1. amorphous mixed oxide of indium, gallium and zinc in the atomic proportions 1:3:2, O atom (bonded to 1 Ga and 2 Zn; 3.30 Å from the defect) at interstitial H (charge +1; as a hydroxyl; nearest metals Ga at 2.4 Å, In at 2.7 Å, In at 2.7 Å, Ga at 3.0 Å and Zn at 3.3 Å): r²SCAN (remark: not checked against measurements; a learned potential made the glass; without the cell's charged background, about 0.2 eV higher per unit of positive charge; with the core hole its sign may differ) initial-state O 1s core-level binding energy shift relative to the O average in the defect-free film -0.21 eV, initial-state O 1s core-level shift (CLS) from the same atom's binding energy in the pristine structure 0.10 eV
2. amorphous Ta₂O₅ with 4.7×10¹⁴ OH/cm², reaction C5H13O2Si* + H2 → C5H14O2Si + H* at a full inhibitor layer of trimethoxy(propyl)silane (bound by Si(nPr)(OMe)3 + H* → SiC5H13O2* + CH4O; 1.6 per nm²), supercell area 1.27 nm², p_gas = 10 Pa: transition-state theory on optB88-vdW//r2SCAN+rVV10 (remark: r2SCAN+rVV10 missed its lab check on layers' densities and losses; one patch of a glass that a learned potential made; the loss may only thin the layer; the slab has a lower form) log₁₀ of the net reaction rate per surface site (s⁻¹) at 150 °C, side reactions ignored -25.8, log₁₀ of the net reaction rate per surface site (s⁻¹) at 250 °C, side reactions ignored -20.4, log₁₀ of the net reaction rate per surface site (s⁻¹) at 350 °C, side reactions ignored -16.7, log₁₀ of the net reaction rate per surface site (s⁻¹) at 450 °C, side reactions ignored -14.0
3. vacuum-separated HfO₂ (001) slab containing 6 cation planes and constructed from the non-centrosymmetric orthorhombic structure (space group Pca2_1), biaxially strained by -3%, positive and negative faces capped with OH⁻ and H⁺ respectively, 1 of each per 25 Å² cell, polar axis [001]: r2SCAN+rVV10 (remark: not checked against measurements; sensitive to the arrangement of H) vacuum level difference between the polar faces (positive minus negative) -0.60 eV
4. β-Si3N4(0001) with 6.0 Si-H and 6.0 NH per nm², recoil ejection of NH from the surface, kick along the outward normal to the group NH as a whole, which has 2 N-Si bonds to the surface and whose N lies 1.22 Å below the highest atom, 1.50 nm² cell at 0 K, one trajectory after a recoil of 11.21 eV: r2SCAN molecular dynamics NH displacement along the outward normal at t = 4.62 fs 0.54 angstrom, NH displacement along the outward normal at t = 10.03 fs 1.06 angstrom, NH displacement along the outward normal at t = 16.78 fs 1.57 angstrom, NH displacement along the outward normal at t = 24.39 fs 2.00 angstrom, NH displacement along the outward normal at t = 35.98 fs 2.51 angstrom, NH displacement along the outward normal at t = 52.7 fs 3.02 angstrom
5. copper (Cu) (Fm3̄m, no. 225), self-supporting film (orientation (100), thickness 1.07 nm), slab of 6 atomic layers, ordered O adlayer (7.8 atoms/nm²) on the top surface, 300 K, transport along [001]: PBEsol on rescaled r2SCAN geometries (remark: not checked against measurements) ballistic conductance per unit width at E − EF = -0.2 eV 10.7 G₀/nm, ballistic conductance per unit width at E − EF = -0.1 eV 10.8 G₀/nm, ballistic conductance per unit width at E − EF = +0.1 eV 11.5 G₀/nm, ballistic conductance per unit width at E − EF = +0.2 eV 10.5 G₀/nm
6. Ru(0001) with no preadsorbed species, loss peak (mostly the antisymmetric deformation of CH3 bonded to Ru and Si) in the infrared difference spectrum (after less before, reacting groups only, field normal to the surface, 20 cm-1 line width) of the step Cl* + SiMe3* → SiMe3Cl (earlier: SiMe3Cl dissociates at its bond to Cl), 1.0 nm² surface cell: r2SCAN+rVV10 (remark: not checked against measurements; the product may have lower forms) IR band strength lost per cell, taken as that of one line with the same peak amplitude 1.2 km/mol
7. SnS-type GeSe monolayer, +2% uniaxial zigzag strain, no in-plane Poisson relaxation, optimization started from the polar phase: r²SCAN (remark: not checked against measurements) lattice constant along the armchair (AC) axis 4.753 angstrom, lattice parameter (zigzag) 3.828 angstrom, thickness between the outermost atomic planes 2.60 angstrom, ferroelectric displacement of the metal atoms in the armchair direction 0.659 angstrom, 2D in-plane polarization Pin 493 pC/m, effective charge per metal atom averaged over the polar displacement 4.2 e
8. the gas-phase ligand exchange WCl6 + AlH3 → WHCl5 + AlH2Cl: PW6B95-D3(BJ)//ωB97X-D3(BJ) (remark: not checked against measurements) heat of reaction ΔH at 298 K -76.3 kJ mol⁻¹
9. Si(110) with adsorbed H covering the rest of the surface, band of the twist of SiH2 bonded to two Si (mixed with the rock of SiH3 bonded to Si; one mode per cell) at the reacting site after the step Si2H6(g) → Si2H5* + H* (at two bonded surface atoms (bare Si and bare Si)), 1.3 nm² surface cell: PBEsol (remark: not checked against measurements; the product may have lower forms; rough, from few k-points) integrated IR absorption intensity per cell, summed over both in-plane polarisations 16 km/mol
10. free-standing (101) slab of tetragonal (P42/nmc) ZrO₂ with 5 cation layers, indexed with a = 3.6 Å, b = 3.6 Å, c = 5.2 Å, coverage of 3 NH₃ per 45 Å² on each surface: r2SCAN+rVV10 (remark: not checked against measurements; it may have no barrier to the lower form; only metastable) interlayer spacing between cation layers 1 and 2 (numbered from the surface, averaged over both faces) 2.984 angstrom, interlayer spacing between cation layers 2 and 3 (numbered from the surface, averaged over both faces) 2.974 angstrom
11. CHNH adsorbed on the Mo(321) surface: rev-vdW-DF2 net Bader charge of the adsorbate -1.03 e, adsorption-induced work function change at a coverage of one adsorbate per 1.11 nm² -0.43 eV, wavenumber of the stiffest harmonic adsorbate mode 3295 cm^-1
12. amorphous InGaZnO₄ with a low mass density of 5.53 g cm⁻³, O atom (bonded to 1 In and 2 Ga; 3.06 Å from the defect) at an O vacancy holding one H (charge +1; as H on metal; the missing O was bonded to 2 In and 1 Zn; nearest metals In at 1.9 Å, In at 2.0 Å, In at 3.2 Å, Zn at 3.4 Å and In at 3.4 Å): r²SCAN (remark: such values missed their lab check; a learned potential made the glass; includes a lasting rearrangement of the glass) ¹⁷O NMR quadrupolar coupling parameter C_Q 6.09 MHz, quadrupolar asymmetry parameter ηQ 0.43
13. B interstitial at the coincidence-site-lattice interface between Al₃Sc(111) and Ta-terminated TaN(0001) with the WC structure, 1 solute per 0.87 nm², 1:4 surface unit cell match, twist angle 0°, TaN strain -1.6% and -1.6%: PBEsol (remark: not checked against measurements; an idealized interface, with no sites tried inside the TaN) segregation energy at the most stable site, relative to an interstitial site in bulk Al₃Sc (negative = favourable) -0.91 eV
14. AlEt3 adsorbed on bare Ir(111), coverage 0.98 per nm², intact: r2SCAN+rVV10 (remark: partly dissociated, with a bond stretched by over 18%) slab deformation energy 0.59 eV, E(adsorbate in adsorbed geometry) − E(relaxed free adsorbate) 3.85 eV, interaction energy of the deformed adsorbate and surface -7.82 eV, ΔEc,nl on adsorption (nonlocal dispersion term) -0.93 eV
15. clean TiN(100) surface, surface Ti atom (bonded to H and 5 N; 0.1 Å above the adsorbate-free surface's top heavy atom) beside reacted HF (split into F (on Ti) and H (on Ti)), coverage = 0.86/nm2: RPBE ΔSCF on r2SCAN+rVV10 geometries (remark: its lab check passed, but had no case like this; its calibration, in a metal, may not carry over; other products may be lower) Ti 2p3/2 core-level binding energy (CLBE, Fermi-level reference, aligned to one measured peak) 454.96 eV
16. sinoite (disilicon dinitride oxide), silicon-site iron (Fe_Si), charge 0, spin 2, about C1 symmetry, nucleus: Si with 1 O at 1.62 Å and 3 N at 1.71 to 1.73 Å, 2.98 Å from the atom with the most spin: r2SCAN on HSE06 geometries (remark: the isotropic part lacks core polarization) Si-29 contact hyperfine constant -5.14 MHz, axial spin-dipolar term b of the ²⁹Si A-tensor (A∥ = a_iso + 2b) -0.75 MHz
17. amorphous mixed oxide of indium, gallium and zinc in the atomic proportions 4:2:3, Zn atom (bonded to 4 O at 1.89 to 2.07 Å), non-defective cell, melt-quench realization 3: r²SCAN (remark: such values missed their lab check; a learned potential made the glass) C_Q(⁶⁷Zn) -21.7 MHz, quadrupolar asymmetry parameter ηQ 0.85
18. gaseous SnHEt3, name: triethylhydridotin: ωB97M-V//ωB97X-D3(BJ) (remark: not checked against measurements) vertical IE 9.08 eV, adiabatic ionisation potential (AIP) 8.19 eV
19. amorphous mixed oxide of indium, gallium and zinc in the atomic proportions 5:1:6, In atom (bonded to 6 O; to 5 O without the defect; 3.67 Å from the defect) at interstitial H (charge -1; as H on metal; nearest metals In at 1.9 Å, In at 2.0 Å, In at 2.2 Å, Zn at 2.9 Å and In at 3.5 Å): r²SCAN (remark: not checked against measurements; a learned potential made the glass; usually not the lowest form at this charge; includes a lasting rearrangement of the glass; without the cell's charged background, about 0.2 eV higher per unit of positive charge; with the core hole its sign may differ) initial-state In 1s core-level binding energy shift relative to the In average in the defect-free film -0.47 eV, initial-state In 1s core-level shift (CLS) from the same atom's binding energy in the pristine structure -0.58 eV
20. polar orthorhombic (Pca21) Hf0.5Zr0.5O2 with Ca on 6.25% of the cation sites and Nb on 12.5% of the cation sites, stress-free, one quasi-random Hf13Zr13Nb4Ca2O64 cell, uniform polarization reversal with oxygen crossing the cation planes, through Pbcm: PBEsol (remark: not checked against measurements) ferroelectric switching barrier 135.4 meV per formula unit, energy of the switched state referenced to the as-built state, dopants staying on the same sites 3.0 meV per formula unit, c-axis spontaneous polarization, half the polarization change on switching 67.4 μC/cm2
21. beta-gallia (C2/m, no. 12), carbon-magnesium pair (C_O–Mg_Ga), charge +2, at a 6-fold site of Ga and a 3-fold site of O, C1 symmetry, local vibrational mode: the 2nd highest of 2, mainly a stretch of O-C: RPBE at r2SCAN's lattice (remark: its lab check passed, but had no case like this) harmonic wavenumber ν̃ 965 cm^-1
22. gas-phase dissociation Ti(SiH3)4⁺ (rearranged) → Ti(SiH3)3 + SiH3⁺: ωB97M-V//ωB97X-D3(BJ) (remark: not checked against measurements; unsure, as CCSD(T) disagrees) ΔE of dissociation at 0 K 4.54 eV
23. intrinsic stacking fault (ISF) on (111) in random fcc Cu₀.₉₁₇Ni₀.₀₈₃, no segregation: PBEsol on r2SCAN geometries (remark: the same calculation in r2SCAN missed its lab check) stacking fault energy 62.1 mJ/m²
24. rhodium silicide (RhSi) (Pnma, no. 62), silicon antisite on the rhodium site (Si_Rh): RPBE + dilute-defect thermodynamics (remark: not checked against measurements) low-temperature effective formation energy at exact stoichiometry 2.61 eV
25. wurtzite Al0.75Sc0.25N with Y on 8.33% of the cation sites, (0001) film at 0% biaxial strain, one quasi-random Al32Sc12Y4N48 cell: LDA (remark: not checked against measurements) lattice parameter a 3.266 angstrom, unit-cell edge c 4.962 angstrom
26. *CHCHC → *CHC + *CH on the Si-terminated (112) facet of tetragonal-phase WSi₂: r2SCAN+rVV10//rev-vdW-DF2 (remark: the same calculation in rev-vdW-DF2 missed its lab check; a much lower path may exist) Ea from the adsorbed reactant 2.42 eV
27. gas-phase dissociative ionization e⁻ + SiH3(tBu) → SiH3 + tBu⁺ + 2 e⁻: B2GP-PLYP-D3(BJ)//ωB97X-D3(BJ) (remark: not checked against measurements) thermodynamic threshold energy at 0 K 10.00 eV
28. amorphous mixed oxide of indium, gallium and zinc in the atomic proportions 1:2:1, O atom (bonded to 3 Ga and 1 Zn; 3.90 Å from the defect) at interstitial H (charge -1; as a hydroxyl; nearest metals Zn at 2.3 Å, Ga at 2.4 Å, Zn at 2.9 Å, In at 2.9 Å and Ga at 3.0 Å): LAK on r2SCAN geometries (remark: such values missed their lab check; a learned potential made the glass; metals trap two of the electrons, and in HSE06 such forms are almost never as stable as charge +1; includes a lasting rearrangement of the glass) ¹⁷O NMR quadrupolar coupling parameter C_Q 2.09 MHz
29. methylated a-SiO₂ (SiOCH model) with 2.8 Si-CH₃ and 1.4 OH per nm², inhibitor layer of CF3COOH (bound by CF3COOH + OH* → C2O2F3* + H2O), surface cell area 1.45 nm²: optB88-vdW//r2SCAN+rVV10 (remark: r2SCAN+rVV10 missed its lab check on layers' densities and losses; another form might fill its gaps; one patch of a glass that a learned potential made; the slab may have a lower form; this layer may not form) reaction energy per additional molecule on increasing the coverage from 0 to 0.7 nm⁻² -0.07 eV, reaction energy per additional molecule on increasing the coverage from 0.7 to 1.4 nm⁻² 0.79 eV
30. gaseous W(CO)5, name: pentacarbonyltungsten: ωB97X-D3(BJ) energy of zero-point vibrations 1.132 eV
31. polar orthorhombic (Pca21) Hf₀.₅Zr₀.₅O₂ with Sr on 3.12% of the cation sites and compensating vacancies on 1.56% of the O sites, (001) layer strained biaxially by -3%, random alloy modelled by a single Zr₁₆Hf₁₅SrO₆₃ SQS, no domain walls, long axis as 1 and polarization direction as 3, fluorite taken as the nonpolar reference: PBEsol (remark: not checked against measurements; functionals disagree widely) piezoelectric tensor element e33 -0.58 C m⁻²
32. free-standing Hf₀.₅Zr₀.₅O₂ slab (parent phase: monoclinic P21/c, orientation: (1̄11), cation layers: 5), alternating planes of hafnium and zirconium, uptake of 3 HCl per 44 Å² cell on each face: r2SCAN+rVV10 (remark: not checked against measurements) interlayer spacing between cation layers 1 and 2 (numbered from the surface, averaged over both faces) 3.154 angstrom, interlayer spacing between cation layers 2 and 3 (numbered from the surface, averaged over both faces) 3.158 angstrom